Computed values

a Ge dangling bond (backed by two Ge and one Si) with B in place of the Ge near the interface of SiO2 on relaxed Si0.25Ge0.75(001), 0.5 Å into the Si0.25Ge0.75 from interface 2 by r²SCAN (remark: one site in one model; not checked against measurements) → passivation reaction energy (negative if exothermic) exchanging atoms with α-rhombohedral B and Ge (Fermi level at mid-gap of Si0.25Ge0.75) 1.12 eV